Simulation summary

the first transition state in the aqueous cleavage of the Si-O bond of Si(NH2)3-OSiH3 (a cluster model of silicon oxynitride) by HF with H3PO4 (3 further explicit waters, etchant at 1 mol/L, its parts already together, associative path; at this point: Si-F forms and H transfer) was studied in ωB97M-V/SMD//B3LYP-D4, where its Si-O Wiberg bond order (bond to the leaving group) equals 0.71, its IAO partial charge of the central Si equals 1.82 e, its intrinsic atomic orbital (IAO) charge of the departing oxygen equals -1.02 e and its Wiberg index for the partially formed Si-F bond equals 0.13.
the second transition state in the aqueous cleavage of the Si-O bond of Si(CH3)2-O in the ring Si(CH3)2O(SiH2O) (a cluster model of a low-k organosilicate) by HF with H3O⁺ (3 further explicit waters, etchant at 1 mol/L, its parts already together, associative path; at this point: H transfer) was studied in ωB97M-V/SMD//B3LYP-D4, where its Si-O Wiberg bond order (bond to the leaving group) equals 0.53, its IAO partial charge of the central Si equals 1.69 e and its intrinsic atomic orbital (IAO) charge of the departing oxygen equals -0.90 e.
Within ωB97M-V/SMD//B3LYP-D4, the second transition state in the aqueous cleavage of the Si-O bond of Si(OH)3-OGe(OH)3 (a cluster model of SiGe's oxide) by HF with HCl (3 further explicit waters, etchant at 1 mol/L, its parts already together, associative path; at this point: H transfer) is found to have a Si-O Wiberg bond order (bond to the leaving group) of 0.42, an IAO partial charge of the central Si of 1.93 e and an intrinsic atomic orbital (IAO) charge of the departing oxygen of -0.86 e.
the intermediate in the aqueous cleavage of the Si-O bond of Si(OSiH3)2(O⁻)-OSiH3 (a cluster model of SiO2 in an alkali) by HF (3 further explicit waters, etchant at 1 mol/L, associative path; at this point: adduct) was studied in ωB97M-V/SMD//B3LYP-D4, where its Si-O Wiberg bond order (bond to the leaving group) equals 0.52, its IAO partial charge of the central Si equals 1.90 e, its intrinsic atomic orbital (IAO) charge of the departing oxygen equals -1.01 e and its bond order (Wiberg) of the new Si–F linkage equals 0.47.
the first transition state (TS1) along the pathway by which HF breaks the Si–O bond of Si(OH)3-OSi(OH)3 (a cluster representing SiO2) in water (4 further explicit waters, etchant at 1 mol/L, associative path; at this point: Si-F forms) was studied in ωB97M-V/SMD//B3LYP-D4, where its Si-O Wiberg bond order (bond to the leaving group) equals 0.70, its IAO partial charge of the central Si equals 1.93 e, its intrinsic atomic orbital (IAO) charge of the departing oxygen equals -1.02 e and its Wiberg index for the partially formed Si-F bond equals 0.20.
TS2 of the aqueous Si(OSiH3)3-OH + H2O reaction assisted by H2SO4 (Si–O cleavage, cluster model of SiO2) (3 further explicit waters, etchant at 1 mol/L, its parts already together, associative path; at this point: Si-O breaks and H transfer) was studied in ωB97M-V/SMD//B3LYP-D4, where its Si-O Wiberg bond order (bond to the leaving group) equals 0.22, its IAO partial charge of the central Si equals 1.91 e and its intrinsic atomic orbital (IAO) charge of the departing oxygen equals -0.73 e.
Within ωB97M-V/SMD//B3LYP-D4, the second transition state in the aqueous cleavage of the Si-O bond of Si-OH at a bridgehead of the cage Si(OSiH2O)3SiH (a cluster model of SiO2) by OH⁻ (3 further explicit waters, etchant at 1 mol/L, associative path; at this point: Si-O breaks) is found to have a Si-O Wiberg bond order (bond to the leaving group) of 0.16, an IAO partial charge of the central Si of 1.90 e and an intrinsic atomic orbital (IAO) charge of the departing oxygen of -0.90 e.
Within ωB97M-V/SMD//B3LYP-D4, the first transition state in the aqueous cleavage of the Si-O bond of Si(CH3)(OH)2-OSiH3 (a cluster model of a low-k organosilicate) by acid hydrolysis with H3O⁺ (4 further explicit waters, etchant at 1 mol/L, associative path; at this point: Si-O forms and 2 H transfers) is found to have a Si-O Wiberg bond order (bond to the leaving group) of 0.45, an IAO partial charge of the central Si of 1.79 e, an intrinsic atomic orbital (IAO) charge of the departing oxygen of -0.89 e and a Wiberg index for the partially formed Si-O bond of 0.37.
the second transition state in the aqueous cleavage of the Si-O bond of SiF3-OGa(OH)2(H2O) (a cluster model of a silicate of Ga) by water (3 further explicit waters, in pure water, associative path; at this point: H transfer) was studied in ωB97M-V/SMD//B3LYP-D4, where its Si-O Wiberg bond order (bond to the leaving group) equals 0.65, its IAO partial charge of the central Si equals 2.00 e and its intrinsic atomic orbital (IAO) charge of the departing oxygen equals -0.93 e.
Within ωB97M-V/SMD//B3LYP-D4, Si(OH)2F-OSi(OH)3 (SiO2 cluster model) + F⁻ at TS1 of aqueous Si-O bond cleavage (6 further explicit waters, etchant at 1 mol/L, associative path; at this point: Si-F forms) is found to have a Si-O Wiberg bond order (bond to the leaving group) of 0.70, an IAO partial charge of the central Si of 1.96 e, an intrinsic atomic orbital (IAO) charge of the departing oxygen of -1.03 e and a Wiberg index for the partially formed Si-F bond of 0.18.
Within ωB97M-V/SMD//B3LYP-D4, the reaction intermediate for cleavage of the Si–O bond in Si(OH)F2-OSiH3 (SiO2 cluster model) by HF in aqueous solution (4 further explicit waters, etchant at 1 mol/L, associative path; at this point: adduct) is found to have a Si-O Wiberg bond order (bond to the leaving group) of 0.66, an IAO partial charge of the central Si of 2.00 e and an intrinsic atomic orbital (IAO) charge of the departing oxygen of -1.01 e.
the first transition state (TS1) along the pathway by which H3PO4 breaks the Si–O bond of Si(OH)2F-OSiH3 (a cluster representing SiO2) in water (no further explicit waters, etchant at 1 mol/L, associative path; at this point: Si-O forms) was studied in ωB97M-V/SMD//B3LYP-D4, where its Si-O Wiberg bond order (bond to the leaving group) equals 0.73, its IAO partial charge of the central Si equals 1.96 e, its intrinsic atomic orbital (IAO) charge of the departing oxygen equals -1.02 e and its Wiberg index for the partially formed Si-O bond equals 0.22.
Within ωB97M-V/SMD//B3LYP-D4, the first intermediate in the aqueous cleavage of the Si-O bond of Si(C(CH3)3)(OH)2-OSiH3 (a cluster model of a low-k film or a silane's monolayer) by H3PO4 (3 further explicit waters, etchant at 1 mol/L, associative path; at this point: adduct) is found to have a Si-O Wiberg bond order (bond to the leaving group) of 0.71, an IAO partial charge of the central Si of 1.74 e and an intrinsic atomic orbital (IAO) charge of the departing oxygen of -1.00 e.
the second transition state in the aqueous cleavage of the Si-O bond of Si(CH=CH2)(CH3)2-OSiH3 (a cluster model of a silylated oxide or low-k film) by HF2⁻ (3 further explicit waters, etchant at 1 mol/L, associative path; at this point: Si-O breaks and H transfer) was studied in ωB97M-V/SMD//B3LYP-D4, where its Si-O Wiberg bond order (bond to the leaving group) equals 0.30, its IAO partial charge of the central Si equals 1.52 e and its intrinsic atomic orbital (IAO) charge of the departing oxygen equals -0.92 e.
Within ωB97M-V/SMD//B3LYP-D4, the second transition state in the aqueous cleavage of the Si-O bond of Si(OH)2F-OSiH3 (a cluster model of SiO2) by HF (6 further explicit waters, etchant at 1 mol/L, associative path; at this point: H transfer) is found to have a Si-O Wiberg bond order (bond to the leaving group) of 0.40, an IAO partial charge of the central Si of 1.96 e and an intrinsic atomic orbital (IAO) charge of the departing oxygen of -0.90 e.
the first transition state in the aqueous cleavage of the Si-O bond of Si-OH at a corner of the cube Si8O12, whose other corners bear H (a cluster model of SiO2) by HF2⁻ (3 further explicit waters, etchant at 1 mol/L, associative path; at this point: Si-F forms) was studied in ωB97M-V/SMD//B3LYP-D4, where its Si-O Wiberg bond order (bond to the leaving group) equals 0.77, its IAO partial charge of the central Si equals 1.92 e, its intrinsic atomic orbital (IAO) charge of the departing oxygen equals -0.91 e and its Wiberg index for the partially formed Si-F bond equals 0.21.
Within ωB97M-V/SMD//B3LYP-D4, the first intermediate in the aqueous cleavage of the Si-O bond of Si(OH)F2-OSi(OH)3 (a cluster model of SiO2) by two HF (3 further explicit waters, etchant at 1 mol/L, its parts already together, associative path; at this point: adduct) is found to have a Si-O Wiberg bond order (bond to the leaving group) of 0.67, an IAO partial charge of the central Si of 2.01 e and an intrinsic atomic orbital (IAO) charge of the departing oxygen of -1.02 e.
Within ωB97M-V/SMD//B3LYP-D4, the fourth transition state in the aqueous cleavage of the Si-O bond of Si(OH)3-OHf(OH)3 (a cluster model of a silicate of Hf) by H3PO4 (3 further explicit waters, etchant at 1 mol/L, associative path; at this point: Si-O breaks) is found to have a Si-O Wiberg bond order (bond to the leaving group) of 0.23, an IAO partial charge of the central Si of 1.90 e and an intrinsic atomic orbital (IAO) charge of the departing oxygen of -0.80 e.
the second transition state in the aqueous cleavage of the Si-O bond of Si(OH)3-OPO(OH)2 (a cluster model of phosphosilicate glass) by water (helped by NH3) (3 further explicit waters, etchant at 1 mol/L, associative path; at this point: Si-O breaks) was studied in ωB97M-V/SMD//B3LYP-D4, where its Si-O Wiberg bond order (bond to the leaving group) equals 0.20, its IAO partial charge of the central Si equals 1.91 e and its intrinsic atomic orbital (IAO) charge of the departing oxygen equals -1.01 e.
the first intermediate in the aqueous cleavage of the Si-O bond of Si(OH)F2-OSi(OH)3 (a cluster model of SiO2) by HO2⁻ (keeping its O-O bond) (3 further explicit waters, etchant at 1 mol/L, associative path; at this point: adduct) was studied in ωB97M-V/SMD//B3LYP-D4, where its Si-O Wiberg bond order (bond to the leaving group) equals 0.66, its IAO partial charge of the central Si equals 1.96 e and its intrinsic atomic orbital (IAO) charge of the departing oxygen equals -1.03 e.
the first transition state in the aqueous cleavage of the Si-O bond of Si(OH)F2-OSi(OH)3 (a cluster model of SiO2) by H2F3⁻ (3 further explicit waters, etchant at 1 mol/L, associative path; at this point: Si-F forms) was studied in ωB97M-V/SMD//B3LYP-D4, where its Si-O Wiberg bond order (bond to the leaving group) equals 0.73, its IAO partial charge of the central Si equals 2.03 e, its intrinsic atomic orbital (IAO) charge of the departing oxygen equals -1.02 e and its Wiberg index for the partially formed Si-F bond equals 0.19.
Within ωB97M-V/SMD//B3LYP-D4, the third TS in the aqueous-phase acid hydrolysis of the Si-O bond of Si(OSiH3)(OH)2-OSiH3 (a cluster model of SiO2) with H3O⁺ (4 further explicit waters, etchant at 1 mol/L, associative path; at this point: Si-O breaks and 2 H transfers) is found to have a Si-O Wiberg bond order (bond to the leaving group) of 0.36, an IAO partial charge of the central Si of 1.89 e and an intrinsic atomic orbital (IAO) charge of the departing oxygen of -0.84 e.
Within ωB97M-V/SMD//B3LYP-D4, the second intermediate in the aqueous cleavage of the Si-O bond of Si(OH)F2-OH by F⁻ (3 further explicit waters, etchant at 1 mol/L, associative path; at this point: adduct) is found to have a Si-O Wiberg bond order (bond to the leaving group) of 0.40 and an intrinsic atomic orbital (IAO) charge of the departing oxygen of -0.73 e.
Within ωB97M-V/SMD//B3LYP-D4, the second transition state in the aqueous cleavage of the Si-O bond of Si(NH2)3-OSiH3 (a cluster model of silicon oxynitride) by water (helped by NH3) (3 further explicit waters, etchant at 1 mol/L, associative path; at this point: H transfer) is found to have a Si-O Wiberg bond order (bond to the leaving group) of 0.52, an IAO partial charge of the central Si of 1.75 e and an intrinsic atomic orbital (IAO) charge of the departing oxygen of -1.04 e.
Within ωB97M-V/SMD//B3LYP-D4, the third transition state for Si–O bond cleavage in Si(OSiH3)(OH)2-OSiH3 (SiO2 cluster model) by H3PO4 in water (4 further explicit waters, etchant at 1 mol/L, associative path; at this point: Si-O breaks) is found to have a Si-O Wiberg bond order (bond to the leaving group) of 0.22, an IAO partial charge of the central Si of 1.90 e and an intrinsic atomic orbital (IAO) charge of the departing oxygen of -0.87 e.